Task: estimate the PBEsol result for NbTa₃P₄ in C2, monoclinic.
Answer: mean nearest-neighbour (NN) distance of niobium for a coordination number of 6 2.519 Å and mean nearest-neighbour (NN) distance of tantalum for a coordination number of 6 2.518 Å

Task: estimate the PBEsol result for Nb₃TaP₄ in C2, monoclinic.
Answer: mean nearest-neighbour (NN) distance of niobium for a coordination number of 6 2.520 Å and mean nearest-neighbour (NN) distance of tantalum for a coordination number of 6 2.520 Å